First-principles data

- AlB2-type CrB2: DFT (r2SCAN) net magnetic moment 0.7 μB per atom
- InCuYTbC (Pmmm, No. 47), SL with (m, n) = (3, 3): DFT (r2SCAN) net magnetic moment 1.2 μB per atom
- NiGaV6 (Pm-3, No. 200), SL with (m, n) = (1, 1): DFT (r2SCAN) net magnetic moment 0.4 μB per atom
- Ga2Co3Mn (Cmmm, No. 65): DFT-PBEsol net magnetic moment 0.7 μB per atom
- YCo3Ni2 (P6/mmm): DFT-PBEsol net magnetic moment 0.8 μB per atom
- VGd2AsO8 (I-4m2, No. 119), SL with (m, n) = (1, 1): DFT-PBEsol net magnetic moment 1.2 μB per atom
- Ag2AlFeS4 (I-4): DFT-PBEsol net magnetic moment 0.6 μB per atom
- PtNi2Co2Fe (Amm2, No. 38), SL with (m, n) = (1, 1): DFT-PBEsol net magnetic moment 1.2 μB per atom
- PtCo4W (F-43m, No. 216): HISS net magnetic moment 0.9 μB per atom
- AlNiCoTa (R-3m, No. 166), SL with (m, n) = (2, 2): DFT-PBEsol net magnetic moment 0.1 μB per atom
- Cu3TiHf (P4mm, No. 99), SL with (m, n) = (1, 1): DFT-PBEsol net magnetic moment 0.0 μB per atom
- Au10CrTi (Pmmm, No. 47), SL with (m, n) = (1, 1): DFT-PBEsol net magnetic moment 0.4 μB per atom
- MoMnCoGa (F-43m): DFT (r2SCAN) (remark: doubtful) net magnetic moment 0.8 μB per atom
- AgCuCe2O2S2 (P21/m, No. 11), SL with (m, n) = (2, 2): hybrid DFT (HSE06) net magnetic moment 0.2 μB per atom
- GaFeRuCr (F-43m, No. 216): r²SCAN+SOC net magnetic moment 0.8 μB per atom
- Ir6FeCr (P4/mmm, No. 123), SL with (m, n) = (1, 1): optPBE-vdW net magnetic moment 0.5 μB per atom
- Pt4IrCoMn2 (P4/mmm, No. 123), SL with (m, n) = (1, 1): WC net magnetic moment 1.0 μB per atom
- C15 ZrMn2 (Fd-3m): DFT (LDA) net magnetic moment 0.3 μB per atom
- Co4ZrMg (F-43m, No. 216): DFT-PBEsol net magnetic moment 0.5 μB per atom
- MnCuNaTe2 (P3m1, No. 156): hybrid DFT (HSE06) net magnetic moment 1.0 μB per atom
- Pt4Co3Mo (I4/mmm, No. 139): DFT-PBEsol net magnetic moment 0.6 μB per atom
- AgFeCo8 (P2/m, No. 10), SL with (m, n) = (1, 1): hybrid DFT (HSE06) net magnetic moment 1.8 μB per atom
- Mn2Co2Pt2AlGa (P-4m2), 1 + 1 superlattice: DFT (r2SCAN) net magnetic moment 1.3 μB per atom
- RuFeSrBaO6 (F-43m, No. 216), SL with (m, n) = (1, 1): PBEsol+SOC (remark: not the ground state) net magnetic moment 0.5 μB per atom